DFT results

Crystal & Symmetry & Case & Theory & Remark & Result \\
\hline
non-crystalline InGaZnO4 & - & O atom (neighbours Ga at 1.88 Å (which has 4 O), Zn at 2.04 Å (4 O), In at 2.11 Å (5 O), Zn at 2.37 Å (4 O); 2.05 Å from the defect) at an O vacancy (charge +2; the missing O was bonded to 2 In and 2 Zn; nearest metals Zn at 2.1 Å, In at 2.3 Å, In at 2.4 Å, Zn at 2.6 Å and Ga at 3.2 Å) & r²SCAN ΔSCF & not checked against measurements; a learned potential made the glass; without the cell's charged background, about 0.2 eV higher per unit of positive charge & E_B(O 1s) − ⟨E_B(O 1s, defect-free film)⟩ 0.52 eV \\
alpha-quartz SiO2 & P3_221, trigonal & oxygen–phosphorus defect pair (O_i–P_Si), charge +1, atom: O with 1 O at 1.47 Å and 1 P at 1.58 Å, part of the defect & PBEsol ΔSCF on r²SCAN geometries & such values missed their lab check; less sure, as charge may have moved towards the hole & O 1s core-level binding energy shift from the defect-free crystal 3.09 eV \\
monoclinic HfO2 & P2_1/c, monoclinic & oxygen–titanium defect pair (O_i–Ti_Hf), charge +2, atom: O with 2 O at 1.46 to 1.49 Å, 1 Ti at 2.20 Å and 1 Hf at 2.70 Å, part of the defect & r²SCAN ΔSCF & such values missed their lab check; less sure, as charge may have moved towards the hole & O 1s core-level binding energy shift relative to the average over O sites in the perfect crystal 5.44 eV; screening contribution to the O 1s binding-energy shift vs. the oxygen site average in the pristine crystal -0.56 eV \\
amorphous Ga-Zn mixed oxide with a molar Ga-to-Zn ratio of 5:1 & - & O atom (neighbours Ga at 1.88 Å (which has 5 O), Ga at 1.88 Å (4 O), Ga at 1.97 Å (5 O)), defect-free, quenched sample 1 & LAK ΔSCF on r²SCAN geometries & not checked against measurements; a learned potential made the glass & E_B(O 1s) − ⟨E_B(O 1s, defect-free film)⟩ 0.32 eV \\
amorphous HfO2 film between (110)-oriented tungsten electrodes & - & O atom (bonded to 2 Hf at 2.15 to 2.26 Å and 3 W at 2.20 to 2.58 Å; 1.6 Å into the amorphous HfO2 from the electrode's outer plane) in a stack & LAK ΔSCF on r²SCAN geometries & atoms' shifts narrowly missed their lab check; one small model of the interface; the stack has a lower, rebuilt form; the shift's zero is unsure by a few tenths of an eV & E_B − ⟨E_B⟩ for O 1s (average taken in amorphous HfO2, 3–5.5 Å from the metal) 0.49 eV \\
amorphous In3GaZn2O8 capped with amorphous Al2O3 & - & O atom (bonded to 1 H at 1.01 Å, 1 Zn at 2.05 Å and 2 In at 2.19 to 2.34 Å; bonded to the added H; 4.0 Å into the amorphous In3GaZn2O8 from the interface) at an O vacancy with added 2 H (charge +4; 5.7 Å into the amorphous In3GaZn2O8 from the interface) in a stack & r²SCAN ΔSCF on HSE06 geometries & atoms' shifts narrowly missed their lab check; one small model of the interface; includes a wider rearrangement of the stack; the passivant doesn't stay bonded at the defect; the defect has rebonded away from its first site & O 1s core-level shift with respect to the mean binding energy in the interior of a-In3GaZn2O8 without the defect 2.29 eV \\
amorphous InGaZn4O7 capped with amorphous HfO2 & - & O atom (bonded to 3 Zn at 1.96 to 2.17 Å and 1 In at 2.13 Å; 2.8 Å into the amorphous InGaZn4O7 from the interface) in a stack & HSE06 ΔSCF & atoms' shifts narrowly missed their lab check; one small model of the interface & O 1s core-electron binding energy shift (ΔCEBE), with the a-InGaZn4O7 interior average set to zero -0.63 eV \\
amorphous In-Ga mixed oxide with a molar In-to-Ga ratio of 1:2 & - & O atom (of a hydroxyl; neighbours In at 2.17 Å (which has 5 O), In at 2.23 Å (6 O); H at 0.991 Å; 0.99 Å from the defect) at interstitial H (charge -1; as a hydroxyl; nearest metals In at 2.6 Å, In at 2.8 Å, Ga at 2.9 Å, Ga at 3.0 Å and Ga at 3.4 Å) & r²SCAN ΔSCF & a learned potential made the glass; metals trap two of the electrons, and in HSE06 such forms are almost never as stable as charge +1; without the cell's charged background, about 0.2 eV higher per unit of positive charge & E_B(O 1s) − ⟨E_B(O 1s, defect-free film)⟩ 0.17 eV \\
bare RuAl(110) surface & - & O atom (bonded to H and C, and to Al of the surface; donating an H bond to O) of intact adsorbed acetylacetone (enol), coverage 1.00 per nm² & RPBE ΔSCF on r²SCAN+rVV10 geometries & not checked against measurements & core-level O 1s binding-energy shift (relative to O bonded to H and C in gaseous Hacac, after adding the adsorbate-free surface's work function) -1.47 eV \\
ZrSiO4 & I4_1/amd, tetragonal & hydrogen at an interstitial site (H_i), charge -1, atom: O with 1 Si at 1.71 Å and 2 Zr at 2.14 to 2.26 Å, 3.3 Å from the defect & PBEsol ΔSCF on r²SCAN geometries & such values missed their lab check & O 1s core-level binding energy shift from the defect-free crystal -0.86 eV \\
4H-SiC & - & oxygen–carbon defect pair (O_i–C_i), 4H polytype, charge +2, on the C site with 4 Si at 1.88 to 1.90 Å, atom: O with 1 C at 1.47 Å and 2 Si at 1.67 to 1.73 Å, part of the defect & HSE06 ΔSCF on r²SCAN geometries & such values missed their lab check & ΔE_B(O 1s) relative to O_C (q = +2) 0.10 eV \\
amorphous Al2O3 capped with amorphous HfO2 & - & O atom (bonded to 2 Al at 1.73 to 2.11 Å and 1 Hf at 2.00 Å; 3.4 Å from the defect's centre; 0.5 Å into the amorphous Al2O3 from the interface) at interstitial H (charge +1; 1.9 Å into the amorphous Al2O3 from the interface) in a stack & HSE06 ΔSCF & atoms' shifts narrowly missed their lab check; one small model of the interface & E_B(O 1s, with defect) − E_B(O 1s, same atom without defect) 0.18 eV \\